Simulation summary

PBEsol ΔSCF on r2SCAN geometries run on monoclinic hafnium(IV) oxide (space group P21/c, #14), S-Cu pair (S_{O}–Cu_{i}), charge +1, on the O site with 3 Hf at 2.04 to 2.14 Å, atom: S with 1 Cu at 2.20 Å, 5 Hf at 2.41 to 3.16 Å and 5 O at 2.66 to 2.85 Å, part of the defect (remark: such values missed their lab check, which had only other elements) finished: core-level S 2p binding-energy shift (relative to S on O's site at charge 0) = 0.77 eV
harmonic transition-state theory on rev-vdW-DF2 run on reaction Ir(EtCp)(cod)* → Ir(cyclo[C(CHCH3)CHCHCHCH])(cod)* + H* on Ir(111), cod: 1,5-cyclooctadiene (remark: this method missed its lab check on barriers; an adsorbate's ring lies on the surface, and has nearly left its metal) finished: log10 of the backward rate constant in s⁻¹ (300 °C, per site at unit coverages) = -15.6
r2SCAN run on elemental silicon-I, As-Zn pair (As_{Si}–Zn_{Si}), μ_tot(q = 0) = 1 μB, μ_tot(q = -1) = 0 μB (remark: less sure for a partly filled level; depends on the cell's size; such values missed their lab check) finished: relaxation energy (charge 0, from the geometry of charge -1) = 0.03 eV, Huang Rhys factor (charge 0, from the geometry of charge -1) = 1.2, effective phonon energy (charge 0, along the 0/-1 configuration coordinate) = 26 meV, relaxation energy (charge -1, from the geometry of charge 0) = 0.04 eV, Huang Rhys factor (charge -1, from the geometry of charge 0) = 1.4, effective phonon energy (charge -1, along the 0/-1 configuration coordinate) = 29 meV
HSE06 run on H interstitial defect in the vicinity of the orthorhombic HfO2(100)/a-SiO2 interface, at a depth of 4.0 Å inside orthorhombic HfO2 measured from interface 2, with 1 O bond(s) in the +1 charge state and 3 Hf bond(s) in the -1 charge state (remark: one site in one model) finished: net spin moment (charge state -1) = 0.00 μB, length of the H atom's shortest bond, to Hf (charge state -1) = 1.984 Å, intrinsic atomic orbital (IAO) charge of the H atom (charge state -1) = -0.25 e
r2SCAN run on H-occupied O vacancy in amorphous In-Mg oxide with In:Mg = 5:1, q = +1, d(H–In) = 1.78 Å, d(H–Mg) = 2.15 Å, d_min(H···O) = 2.71 Å (remark: a learned potential made the glass; this method's wavenumbers just missed their lab check) finished: highest harmonic wavenumber of H = 1613 cm-1, Bader charge of H = -0.48 e
PBEsol (partly with r2SCAN force constants) + T-matrix and Boltzmann transport run on zinc-blende Ge0.5Si0.5, Au interstitial (Au_{i}), ordered host, 1×10²⁰ defects per cm³ in charge state +1, excluding free-carrier scattering (remark: the same calculation in r2SCAN missed its lab check on dopants that give free carriers; may not be converged in the phonon mesh; the real, disordered material conducts heat much less well; rough, as an atom is too loosely held to be harmonic) finished: lattice thermal conductivity at 300 K (with only the defect's force-constant change, as if it had no mass) = 48.9 W/(m K)
harmonic transition-state theory on optB88-vdW//rev-vdW-DF2 run on dissociation of adsorbed Al(N(CH3)2)2F into adsorbed Al(N(CH3)2)2 and F on Al-terminated Ni2Al3(10-11) (remark: the same calculation in rev-vdW-DF2 missed its lab check on barriers) finished: log10 of the forward rate constant in s⁻¹ (200 °C) = -0.3, log10 of the forward rate constant in s⁻¹ (300 °C) = 2.0, log10 of the forward rate constant in s⁻¹ (400 °C) = 3.6, log10 of the backward rate constant in s⁻¹ (300 °C, per site at unit coverages) = 6.6, log10 of the reaction probability per collision from the gas (300 °C) = 0.0
HSE06 run on rhombohedral barium metatitanate, La replacing Ti (La_{Ti}) (remark: not checked against measurements) finished: highest stable charge = 1 e
r2SCAN ΔSCF on r2SCAN+rVV10 geometries run on bare wurtzite ZnO(10-10), surface Zn atom (bonded to 3 O, and to F of the adsorbate; level with the adsorbate-free surface's top heavy atom) beside intact adsorbed MoF6, coverage 0.75 per nm² (remark: its lab check passed, but had no case like this; its calibration, in a metal, may not carry over; at best metastable, as a reacted form is lower; a bond of the surface opens) finished: core-level Zn 2p3/2 binding energy (from the vacuum level of the adsorbate-free surface, calibrated to one measured line) = 1026.86 eV
HSE06 on r2SCAN geometries run on amorphous oxide with a metal composition of In:Ga:Zn = 5:1:6, Ga atom (bonded to 4 O at 1.83 to 1.87 Å), defect-free quenched configuration #5 (remark: such values missed their lab check; a learned potential made the glass) finished: quadrupole coupling C_Q of ⁷¹Ga = 6.2 MHz
G0W0@ωB97X-D3(BJ)//ωB97X-D3(BJ) run on gaseous Zr(OMe)3, name: trimethoxozirconium (remark: not checked against measurements) finished: binding energy of occupied level 1 (counted from the highest, with levels of like energy grouped) = 6.1 eV, binding energy of occupied level 2 (counted from the highest, with levels of like energy grouped) = 10.2 eV, binding energy of occupied level 3 (counted from the highest, with levels of like energy grouped) = 10.7 eV, binding energy of occupied level 4 (counted from the highest, with levels of like energy grouped) = 14.8 eV, binding energy of occupied level 5 (counted from the highest, with levels of like energy grouped) = 15.2 eV, binding energy of occupied level 6 (counted from the highest, with levels of like energy grouped) = 15.3 eV
r2SCAN-D4/SMD//B3LYP-D4 run on the aqueous cleavage of the In-P bond of In(OH)2(H2O)-PH2 (a cluster model of InP) by OH⁻, 2 further explicit waters, etchant at 1 mol/L, an alternative to the lowest path found, hydrolysis (remark: this method missed its lab check; the vibrations don't confirm a saddle; the metal has fewer neighbors than in many solids, so may react far more easily than its film; the metal may hold too few waters; ωB97M-V's barriers on metals are below measured ones) finished: Gibbs energy barrier at 25 °C (largest rise from the reactants or any minimum reached first) = 111.7 kJ/mol